Computed values

Calculations on Hf2PdCu2 (P4/mbm) with DFT-PBEsol yield a softest optical mode frequency at q = 0 (negative if unstable) of 37.38 cm⁻¹.
With DFT-PBEsol, we obtain for SrMgTiPt2 (I-4m2) a softest optical mode frequency at q = 0 (negative if unstable) of 96.39 cm⁻¹.
Calculations on RhPt2Al4 (R-3m) with DFT-PBEsol yield a softest optical mode frequency at q = 0 (negative if unstable) of 88.80 cm⁻¹.
With MACE-MPA-0 (machine-learned potential), we obtain for IrGaGe2 (Cmcm) a softest optical mode frequency at q = 0 (negative if unstable) of 56.46 cm⁻¹.
With DFT-PBEsol, we obtain for PtIn4 (P4/nbm) a softest optical mode frequency at q = 0 (negative if unstable) of 35.74 cm⁻¹.
Calculations on NiAu4Cu5 (P4/mmm) with DFT-PBEsol yield a softest optical mode frequency at q = 0 (negative if unstable) of 42.51 cm⁻¹.
With MEAM (force field), we obtain for Ni4Cu5 (I4/mmm) a softest optical mode frequency at q = 0 (negative if unstable) of 152.2 cm⁻¹.
Calculations on Ba3Pd3Cu (C2/m) with MACE-MPA-0 (machine-learned potential) yield a softest optical mode frequency at q = 0 (negative if unstable) of 32.84 cm⁻¹.